Simulation summary

zinc cadmium mercury sulfide (Zn₃CdHg₂S₆) [P1]; hybrid DFT (HSE06); B0: 66 GPa
ordered In₀.₁₂₅Ga₀.₃₇₅Al₀.₅As [R3m]; hybrid DFT (HSE06); mean atomic volume: 24 Å3/atom